DFT results

SOGGA11 gives tetragonal ScInN$_2$ in P4/nmm, no. 129 an elastic Debye temperature of 649.5 K.